* gas-phase dissociative electron attachment e⁻ + AlMe3(AsH3) → AlMe3⁻ + AsH3: r2SCAN-D4//ωB97X-D3(BJ) (remark: not checked against measurements) thermochemical threshold energy at 0 K 0.28 eV
* amorphous Si3N4 with 4.3 NH2 and 4.3 NH per nm², reaction N-H* + MoCp2H2 → N-MoH(C5H5)2* + H2 (MoCp2H2 = bis(cyclopentadienyl)dihydridomolybdenum) at a full inhibitor layer of acetylacetone (enol) (bound by Hacac + NH2* → C5H7O2* + NH3; 3.4 per nm²), less one molecule per cell,, 1.16 nm² cell: HSE06-D3(BJ)//r2SCAN+rVV10 (remark: not checked against measurements; its edge-sharing tetrahedra may be unusually reactive; one patch of a glass that a learned potential made; the separated products may be too high; the slab has a lower form) reaction energy (from the separated reactants to the separated products) 1.16 eV
* Ru(0001) surface with a monolayer of hydrogen adsorbed at fcc hollow sites, O atom (in C2H5O; bonded to C, and to 3 Ru of the surface) of reacted MeCHO (turned into C2H5O (with H from the slab, on Ru)), surface coverage 0.99 nm⁻²: r2SCAN+rVV10 (remark: other products may be lower) bond length O-C 1.43 Å, shortest bond length O-Ru (to the surface) 2.12 Å, longest bond length O-Ru (to the surface) 2.14 Å, height above the adsorbate-free surface's top heavy atom 1.5 Å
* cubic scandium sesquioxide, vacancy–chlorine defect pair (V_{O}–Cl_{O}), most stable configuration on the diffusion path: DFT-HSE06 (remark: a rival form or path lies close; not checked against measurements) lowest principal value of the elastic dipole (positive if it expands the crystal) (charge +3, Fermi level at the valence band top) 7.7 eV, middle principal value of the elastic dipole (positive if it expands the crystal) (charge +3, Fermi level at the valence band top) 18.0 eV, highest principal value of the elastic dipole (positive if it expands the crystal) (charge +3, Fermi level at the valence band top) 20.4 eV
* electron-attachment-induced fragmentation of vapor-phase WCl(OH) into W(OH)⁻ and neutral Cl: ωB97M-V//ωB97X-D3(BJ) (remark: not checked against measurements; a ground state's spin is unsure) thermochemical threshold energy at 0 K 4.09 eV
* amorphous oxide with a metal composition of In:Ga:Zn = 10:1:1, O atom (bonded to 3 In and 1 Ga; 3.84 Å from the defect) at interstitial H (charge -1; as a hydroxyl; nearest metals In at 2.6 Å, In at 2.6 Å, In at 2.6 Å, In at 2.7 Å and In at 3.4 Å): LAK on r2SCAN geometries (remark: such values missed their lab check; a learned potential made the glass; it may ionize in a larger cell; metals trap two of the electrons, and in HSE06 such forms are almost never as stable as charge +1) quadrupole coupling C_Q of ¹⁷O 2.26 MHz
* a-SiO2 with a surface OH coverage of 4.1 per nm², reaction O-H* + MoOCl4 → O-MoOCl3* + HCl, lateral cell area: 1.45 nm²: HSE06-D3(BJ)//r2SCAN+rVV10 (remark: r2SCAN+rVV10 missed its lab check on barriers; one patch of a glass that a learned potential made; the slab has a lower form) activation barrier (from the adsorbed state) 0.56 eV, transition-state energy (relative to the separated reactants) -0.41 eV
* hexagonal SiC (4H, P6₃mc) with 1.0×10²¹ Sb atoms/cm³ occupying 2.08% of the C positions, periodically repeated neutral dopants, h site coordinated by 4 Si, r2SCAN lattice constants of the pristine host, site symmetry 3m, no SOC: HSE06 on r2SCAN geometries (remark: this method missed its lab check; another form is close in energy, and other methods may prefer it) theoretical change in the band gap (undoped host with as many electrons in jellium) -0.034 eV, optical effective mass (undoped host with as many electrons in jellium) 0.416 m_e, unscreened plasma energy (undoped host with as many electrons in jellium) 1.83 eV
* the gas-phase dissociative ionization e⁻ + CuCl(C2H4) → Cu(C2H4)⁺ + Cl + 2 e⁻: ωB97M-V//ωB97X-D3(BJ) (remark: not checked against measurements) thermochemical threshold energy at 0 K 10.95 eV
* TiSi2 in Fddd, off-center O on Si's site, with a the shortest axis and c the longest: r2SCAN + defect scattering theory (remark: not checked against measurements) residual resistivity in the dilute limit (averaged over directions) 31.3 μΩ cm per at.%, residual resistivity in the dilute limit (along a) 27.4 μΩ cm per at.%, residual resistivity in the dilute limit (along b) 31.1 μΩ cm per at.%, residual resistivity in the dilute limit (along c) 35.2 μΩ cm per at.%
* the aqueous cleavage of the Ge-Si bond of Ge(GeH3)(SiH3)(OH)-SiH3 (a cluster model of SiGe) by HF2⁻, 3 further explicit waters, etchant at 1 mol/L, direct path with no adduct: ωB97M-V/SMD//B3LYP-D4 (remark: this method missed its lab check; no saddle was found, so a constrained structure stands in for it) Gibbs energy of the first transition state relative to the separated reactants (Ge-F forms and Ge-Si breaks, 25 °C) 142.7 kJ/mol
* bare Co(0001), ordered monolayer of the sulfonic acid C4H10O3S (R-SO3H → RSO3* + ½ H2, R = butyl), 3.17 molecules per nm², 1 per cell: rev-vdW-DF2 (remark: this kind of calculation missed its lab check; such tilts were far too large) tilt of the tails from the surface normal 81 degrees
* unsupported (100) slab of rutile TiO2 (space group P42/mnm) containing 6 cation layers, 2 by 2 cell, each surface having taken up 3 NH3 for every 54 Å²: LDA on r2SCAN+rVV10 geometries (remark: not checked against measurements; these methods wrongly put other TiO2 phases below rutile) energy relative to the bulk rutile (P42/mnm) phase and free NH3 at 0 K -49.9 meV per cation
* polar orthorhombic (Pca21) ZrO2 with Ga on 3.12% of the cation sites and Ta on 3.12% of the cation sites, stress-free, one quasi-random Zr30GaTaO64 cell, uniform polarization reversal with the polar and spacer layers swapping roles: r2SCAN+rVV10 (remark: the band's highest image may be no saddle; another path to the same state is lower) volume per cation site (at the transition state) 36.43 Å³, theoretical band gap (at the transition state) 4.69 eV
* one CH4 molecule on free-standing nanoporous graphene (a C10 unit of two fused rings removed, 8 edge atoms each passivated by one H): transition-state theory on rev-vdW-DF2 on r2SCAN+rVV10 geometries (remark: not checked against measurements; rough, by a factor of ten or more; no tunnelling) log10 of the rate of crossing the barrier through the sheet in s⁻¹ (per opening, from the gas at 1 bar, 25 °C) -0.7, log10 of the rate of crossing the barrier through the sheet in s⁻¹ (per opening, from the gas at 1 bar, 400 °C) 3.6
* interstitial hydrogen in amorphous gallium zinc oxide (Ga:Zn = 5:1), S7 (174-atom structural model): r2SCAN + transition-state theory (remark: a learned potential made the glass; the activation energy is too high, to judge by measurements) activation energy of the defect's diffusivity (charge +1, 100 to 400 °C) 1.12 eV, log10 of the diffusivity's Arrhenius prefactor in cm²/s (charge +1, 100 to 400 °C) -1.4
* MgO(111) hydroxylated to 13.1 bridging OH per nm², reaction O-H* + SiMe3(NMe2) → O-SiMe3* + HNMe2 (first ligand exchange), 0.91 nm² slab cell: r2SCAN+rVV10 zero-point correction to the adsorption energy before reaction 0.00 eV
* InGaZnO4 (amorphous, low density, 4.75 g/cm³), O atom (bonded to 1 In, 1 Ga and 1 Zn; 3.06 Å from the defect) at an O vacancy holding one H (charge +1; as H on metal; the missing O was bonded to 2 In and 1 Zn; nearest metals In at 2.1 Å, Zn at 2.5 Å, In at 2.6 Å, Zn at 2.9 Å and Zn at 3.7 Å): HSE06 on r2SCAN geometries (remark: such values missed their lab check; a learned potential made the glass) quadrupole coupling C_Q of ¹⁷O 5.82 MHz
* exit-channel complex of the gas-phase WF6 + Zn(C2H5)2 → W(C2H5)F5 + Zn(C2H5)F ligand exchange, singlet spin state: ωB97X-D3(BJ) Zn-F distance (bond that the reaction forms) 2.04 Å, Zn-F Mayer bond order (bond that the reaction forms) 0.30
* Mo(110) (clean surface), reaction Ta(NtBu)(NMe2)3 → Ta(NtBu)(NMe2)2* + NMe2* (Ta(NtBu)(NMe2)3 = (tert-butylimido)tris(dimethylamido)tantalum), lateral cell area: 1.12 nm²: optB88-vdW//r2SCAN+rVV10 (remark: not checked against measurements) reaction energy (from the separated reactants to the adsorbed products) -4.04 eV
* bcc W(110) metal-to-metal contact with an interfacial layer of melt-quenched W2N, ca. 10 Å thick, small samples, N = 3, lowest-energy one taken, film stack named from the bottom layer upward, close-packed directions parallel: PBEsol + Landauer transport (remark: the same calculation in r2SCAN missed its lab check on sharp joins of pure metals; a learned potential made the glass; the film has reacted with the leads) specific resistance 3.78 fΩ m², mean electron reflection probability 77.1 %, Landauer conductance per area 0.2041 ×10¹⁵ S/m²
* amorphous HfO2 surface with an F coverage of 6.7 nm⁻², reaction Hf* + 4 F* + 2 Hacac(g) → Hf vacancy + HfF2(acac)2(g) + 2 HF(g) at a top Hf atom (originally bonded to 5 F and 1 O), lateral cell area of 1.19 nm²: ωB97M-V//r2SCAN+rVV10 (remark: r2SCAN+rVV10 missed its lab check on which materials etch; one patch of a glass that a learned potential made; the surface is metastable, as it has a lower form) overall reaction energy per atom removed 3.73 eV
* elemental rhodium (Rh) in Fm-3m, (111) cleavage with Al replacing Rh atoms at the fracture plane, Γ_Al = 4.0 nm⁻² (1 per 4 primitive 2D cells), cell charge q = 0, cleaved between atomic planes spaced by 2.19 Å: r2SCAN+rVV10 on r2SCAN geometries (remark: not checked against measurements) change in the rigid work of separation per Al atom (from the pure crystal's) -0.14 eV, peak traction (in rigid separation, estimated at r2SCAN's peak opening) 36.5 GPa, relative change in the peak traction (from the pure crystal's, estimated at r2SCAN's peak opening) -1.5 %
* diplatinum silicide (Pt2Si) in I4/mmm, 0.2 at.% Si-rich: PBEsol + transition-state theory with r2SCAN vibrations (remark: the same calculation in r2SCAN missed its lab check on diffusion in compounds; a lower path may exist) Arrhenius activation energy at 300 °C of the net-transport (not tracer) diffusivity of whole formula units (in the basal plane) 1.68 eV, log10 of the net-transport (not tracer) diffusivity of whole formula units in cm²/s at 100 °C (in the basal plane) -26.2, log10 of the net-transport (not tracer) diffusivity of whole formula units in cm²/s at 300 °C (in the basal plane) -18.3, log10 of the net-transport (not tracer) diffusivity of whole formula units in cm²/s at 400 °C (in the basal plane) -16.1